Simulation summary

When B2 on Si-terminated tetragonal MoSi2(112) is calculated with r2SCAN+rVV10//rev-vdW-DF2 (remark: the same calculation in rev-vdW-DF2 missed its lab check), the reaction energy of formation from gaseous BH3 and gaseous H2 is -1.05 eV.
We ran DFT (PBEsol) on a rutile TiO2 supercell (8 formula units) with 1 Al and 1 Ta substituting for Ti atoms (most energetically favorable configuration examined, (001) film with -2% biaxial misfit strain, symmetry Cm, ideal rutile parent-cell axes a ≤ b, constant-strain monodomain response at 0 K) (remark: the same calculation in r2SCAN+rVV10 missed its lab check; the cell is polar, so this may be a frozen ferroelectric's response; undoped rutile TiO2 comes out much too soft) and found that its lowest principal static dielectric constant is 89.1, its principal static dielectric constant ε2 (ε1 ≤ ε2 ≤ ε3) is 99.9 and its largest principal static dielectric constant is 165.